- the reaction CH3O* → CH3* + O* on Rh(111): rev-vdW-DF2 (remark: this method missed its lab check) forward barrier E_a,fwd, referenced to the adsorbed reactant 1.33 eV
- neutral loss of C2H4 on electron ionization of gaseous Rh(C2H4)2 (products: Rh(C2H4)⁺ + C2H4 + 2 e⁻): B2GP-PLYP-D3(BJ)//ωB97X-D3(BJ) (remark: not checked against measurements) thermodynamic threshold (T = 0 K) 8.75 eV
- adsorbed CoH(PF3)3 on Co/Si-terminated CoSi(100): rev-vdW-DF2 d(Co_ads–Si_surf), shortest 2.21 Å, minimum Co(ads)-Co(surf) bond distance 2.72 Å, d(P_ads–Co_surf), shortest 2.23 Å, d(H_ads–Co_surf), shortest 1.64 Å, length of the longest Co-P bond within the adsorbed species 2.36 Å, length of the longest F-P bond within the adsorbed species 1.64 Å
- C2* decomposition to 2 C* over CoSi2(111) with Si termination: r²SCAN+rVV10//rev-vdW-DF2 (remark: not checked against measurements; the surface itself rearranges) ΔE_r (each adsorbed species calculated separately) 1.62 eV
- Sc in place of Al at the Σ11 (113)[1-10] symmetric tilt boundary of an L1_2 Al3Sc bicrystal, areal concentration: one antisite defect in every 1.11 nm²: PBEsol (remark: not checked against measurements) Rice-Wang change in reversible work of separation per antisite atom (negative if embrittling), antisite atom at its energetically preferred site on either cleaved surface -0.38 eV
- AuAl (P2_1/m, monoclinic), Al_Au-V_Au pair, β = 92°: r2SCAN (remark: not checked against measurements; a lower path may exist; the path runs obliquely to this direction) migration volume V_m across (100) 5.3 Å3, attempt frequency ν* from harmonic transition-state theory (Vineyard), across (100) 17 THz, magnitude of the saddle's imaginary frequency across (100) 1.4 THz
- interstitial F in amorphous In-Zn oxide (In:Zn = 1:1), at a site where it rests at charge -1 as a fluoride ion, with F bonded to Zn at 2.07 Å, In at 2.27 Å, Zn at 2.50 Å, Fermi level at the conduction band minimum, against ½F2: DD-PBE0 (remark: a learned potential made the glass; not checked against measurements; one site in one model) defect formation energy, q = -1 -3.12 eV
- acetic acid adsorbed on fluorinated β-Ga2O3(010), with 2.9 terminal F and 8.7 bridging F per nm², molecular adsorbate, areal density 0.73 nm⁻²: ωB97M-V//r²SCAN+rVV10 (remark: not checked against measurements; the surface is metastable, as it has a lower form) adsorption energy, negative when adsorption is favourable -1.85 eV